First-principles data

- Pt4GeSi3 (space group Cmc21): PBE atomic volume 15.8 Å^3/atom
- WMoS2Se2 (space group P-6m2), (0001) in-plane biaxial strain of -3%: PBE+D3(BJ) atomic volume 17.6 Å^3/atom
- NaTiO2 (space group R-3m): LDA atomic volume 12.4 Å^3/atom
- K2BiSbO6 (space group R3), -3% biaxial strain in the (10-10) plane: PBE atomic volume 16.4 Å^3/atom